Simulation summary

Ti3HfC4 [Cmmm] by GFN1-xTB (tight binding) -> volume per atom 10 Å3/atom
GaAlNSb [P3m1, trigonal] by DFT-LDA -> volume per atom 18 Å3/atom